Crystal, System, Theory, Remark, Result
monoclinic zirconia, "substitutional Cr impurity at the Zr site (Cr_Zr), ground-state structure at each charge state q", HSE06 hybrid DFT, the supercell may bias an open shell's anisotropy; not checked against measurements, "ε(0/-1) − E_VBM at ΔV/V = -1.5% (hydrostatic) 1.574 eV; ε(0/-1) − E_VBM at ΔV/V = +1.5% (hydrostatic) 1.529 eV; ε(0/-1) − E_VBM at -2% biaxial (001) strain 1.849 eV; ε(0/-1) − E_VBM at +2% biaxial (001) strain 1.381 eV; CTL (0/-1) referenced to the valence band edge at -1% strain, uniaxial loading along [100] 1.595 eV; CTL (0/-1) referenced to the valence band edge at +1% strain, uniaxial loading along [100] 1.492 eV"
4H-silicon carbide, "B-B pair (B_C–B_C), ground-state structure at each charge state q", HSE06 hybrid DFT, not checked against measurements, "ε(+1/0) − E_VBM at ΔV/V = -1.5% (hydrostatic) 0.107 eV; ε(+1/0) − E_VBM at ΔV/V = +1.5% (hydrostatic) 0.106 eV; ε(+1/0) − E_VBM at -2% biaxial (001) strain 0.118 eV; defect level E(+1/0) − E_v in the most stable orientation, uniaxially stressed along [100] to +1% strain 0.030 eV"